Calculated properties

At the DFT-r2SCAN level, a (110)-oriented surface of tetragonal Al2Nb3 [P4/mbm, no. 127] shows a vacuum work function of 3.61 eV. According to DFT-PBEsol, a (013)-oriented surface of orthorhombic In3Mg2Y [Pmmm, no. 47] has a vacuum work function of 3.95 eV. At the DFT-r2SCAN level, a (121)-oriented surface of monoclinic NiY4S3 [P2/c, no. 13] (no spin) shows a vacuum work function of 2.97 eV. At the r²SCAN+rVV10 level, a (011)-oriented surface of orthorhombic NO2PtF6 [Cmmm, no. 65] shows a vacuum work function of 8.09 eV. At the DFT-r2SCAN level, a (120)-oriented surface of tetragonal Nb5Sb4 [I4/m, no. 87] shows a vacuum work function of 4.64 eV. At the DFT-r2SCAN level, a (01-18)-oriented surface of rhombohedral Zr3ScN4 [R-3m, no. 166] shows a vacuum work function of 2.08 eV. In experiments on CoSi (P213), the work function is 4.87 eV (polycrystal). According to DFT-r2SCAN, a (110)-oriented surface of B20 cobalt monosilicide [P213, no. 198] (no spin) has a vacuum work function of 5.06 eV. According to DFT-r2SCAN, the (211) surface of LaNi4As2 [P42/mnm] has a vacuum work function of 3.71 eV. At the DFT-r2SCAN level, a (103)-oriented surface of tetragonal NiAg2F6 [P42/mnm, no. 136] shows a vacuum work function of 7.11 eV. According to DFT-r2SCAN, a (114)-oriented surface of orthorhombic ZnNi3Sc3 [Cmcm, no. 63] (no spin) has a vacuum work function of 3.77 eV. According to DFT-r2SCAN, a (210)-oriented surface of cubic SnMnCo2 [Fm-3m, no. 225] has a vacuum work function of 4.22 eV. At the DFT-r2SCAN level, a (101)-oriented surface of orthorhombic PtSc2 [Pnma, no. 62] shows a vacuum work function of 3.50 eV. At the r²SCAN+rVV10 level, a (101)-oriented surface of monoclinic Nb4TaC4 [C2/m, no. 12] shows a vacuum work function of 3.85 eV. According to DFT-r2SCAN, the (10-11) surface of Ta2Ni3Ga [P63/mmc] has a vacuum work function of 4.05 eV. At the DFT-r2SCAN level, the (130) surface of BaAu4Al4 [I4/m] shows a vacuum work function of 3.83 eV. According to DFT-r2SCAN, the (11-22) surface of DyCd2 [P6/mmm] has a vacuum work function of 3.54 eV. At the DFT-r2SCAN level, the (0001) surface of ScFe6Ge6 [P6/mmm] shows a vacuum work function of 5.11 eV. According to DFT-r2SCAN, a (221)-oriented surface of tetragonal ZnNi2Sc2 [P4/mbm, no. 127] (no spin) has a vacuum work function of 3.37 eV. According to DFT-r2SCAN, a (113)-oriented surface of orthorhombic NiW3B3 [Cmcm, no. 63] (no spin) has a vacuum work function of 4.95 eV. At the r²SCAN+rVV10 level, a (20-1)-oriented surface of monoclinic Sb3Te2S2 [C2/m, no. 12] shows a vacuum work function of 4.24 eV. According to DFT-r2SCAN, a (100)-oriented surface of tetragonal La2GeS [I41/amd, no. 141] has a vacuum work function of 3.22 eV. At the DFT-r2SCAN level, a (211)-oriented surface of Ir3Ge7-type trimolybdenum heptaantimonide shows a vacuum work function of 4.48 eV. At the r²SCAN+rVV10 level, a (100)-oriented surface of orthorhombic In4NiLa [Cmcm, no. 63] (no spin) shows a vacuum work function of 4.01 eV. At the DFT-r2SCAN level, a (0001)-oriented surface of rhombohedral In3Se2S2 [R-3m, no. 166] shows a vacuum work function of 5.12 eV. At the DFT-r2SCAN level, the (210) surface of Nb3Au [Pm-3n] shows a vacuum work function of 4.18 eV. According to r²SCAN+rVV10, a (10-10)-oriented surface of hexagonal GaHf2C [P63/mmc, no. 194] has a vacuum work function of 3.86 eV. At the DFT-r2SCAN level, a (101)-oriented surface of orthorhombic OsTaZr [Imma, no. 74] shows a vacuum work function of 3.06 eV. According to DFT-r2SCAN, a (111)-oriented surface of orthorhombic NiVP [Pnma, no. 62] has a vacuum work function of 4.34 eV. At the DFT-r2SCAN level, a (01-12)-oriented surface of rhombohedral RuNb4 [R-3m, no. 166] shows a vacuum work function of 3.57 eV. According to DFT-r2SCAN, a (110)-oriented surface of tetragonal Ni2Fe5 [I4/mmm, no. 139] has a vacuum work function of 4.84 eV. At the DFT-r2SCAN level, the (113) surface of Au4Pb3 [Cmcm] shows a vacuum work function of 3.83 eV. At the DFT-r2SCAN level, a (201)-oriented surface of orthorhombic GaSc3S [Pnma, no. 62] shows a vacuum work function of 3.27 eV.